Simulation summary

Within r²SCAN, Au8In3 (space group C2/m, monoclinic) is found to have a real part of the dielectric function at 633 nm of -19 and an optical dielectric constant (imaginary part, 633 nm) of 14.
Within r²SCAN, La8CuGa2 (space group C2/m, monoclinic) is found to have a real part of the dielectric function at 633 nm of -9.3 and an optical dielectric constant (imaginary part, 633 nm) of 26.
Within r²SCAN, Th2RhB10 (space group Pbam) is found to have a real part of the dielectric function at 633 nm of 0.73 and an optical dielectric constant (imaginary part, 633 nm) of 12.
Within r²SCAN, Sr2PdPtGa4 (space group Amm2) is found to have a real part of the dielectric function at 633 nm of -8.3 and an optical dielectric constant (imaginary part, 633 nm) of 12.
Within r²SCAN, Sr5Ir6O18 (space group Im-3, cubic) is found to have a real part of the dielectric function at 633 nm of 3.8 and an optical dielectric constant (imaginary part, 633 nm) of 0.87.
TlCrBr2F (space group P4/mmm, tetragonal) was studied in r²SCAN+U+rVV10, where its real part of the dielectric function at 633 nm equals 6.6 and its optical dielectric constant (imaginary part, 633 nm) equals 3.1.
Within r²SCAN, Ti2Zn (space group Cmcm, orthorhombic) is found to have a real part of the dielectric function at 633 nm of 0.43 and an optical dielectric constant (imaginary part, 633 nm) of 24.
Ca2MgPt4Sn3 (space group P-4m2, tetragonal) was studied in r²SCAN, where its real part of the dielectric function at 633 nm equals -8.4 and its optical dielectric constant (imaginary part, 633 nm) equals 8.7.
Sc4Ru3Cu (space group P4/mmm) was studied in r²SCAN, where its real part of the dielectric function at 633 nm equals -1.7 and its optical dielectric constant (imaginary part, 633 nm) equals 16.
Ca3Mg5Ag (space group P-62m, hexagonal) was studied in r²SCAN, where its real part of the dielectric function at 633 nm equals -12 and its optical dielectric constant (imaginary part, 633 nm) equals 9.2.
Y8CAs3Se4 (space group R-3m) was studied in r²SCAN, where its real part of the dielectric function at 633 nm equals 6.3 and its optical dielectric constant (imaginary part, 633 nm) equals 1.8.
Within r²SCAN, Ca2Co2RhIr2B4 (space group Fmmm, orthorhombic) is found to have a real part of the dielectric function at 633 nm of 1.1 and an optical dielectric constant (imaginary part, 633 nm) of 17.